Task: estimate the DFT-r2SCAN result for carbon on the oxygen site near the interface of a-HfO$_{2}$ on a-InGa$_{3}$Zn$_{2}$O$_{8}$ (6.8 Å into the a-InGa$_{3}$Zn$_{2}$O$_{8}$ from interface 2) (remark: one site in one model; one charge is only metastable; the glass itself may hold the carrier; the defect moves or rebonds away from this site; includes a wider rearrangement of the stack; an unsure charge correction; its depth differs with its charge; the same calculation in HSE06 missed its lab check).
Answer: transition level above valence band of amorphous InGa3Zn2O8 (+6/+4) 2.41 eV

Task: estimate the TASK result for nitrogen on the oxygen site near the interface of a-Al$_{2}$O$_{3}$ on a-InGa$_{3}$Zn$_{2}$O$_{8}$ (distance to interface 1 = 0.2 Å, in a-InGa$_{3}$Zn$_{2}$O$_{8}$, nearest neighbors 1 × Al, 1 × Ga, 1 × Zn) (remark: one site in one model; a metastable level in HSE06; the glass itself may hold the carrier; not converged with the cell's size; the same calculation in HSE06 missed its lab check).
Answer: transition level above valence band of amorphous InGa3Zn2O8 (+1/0) 0.39 eV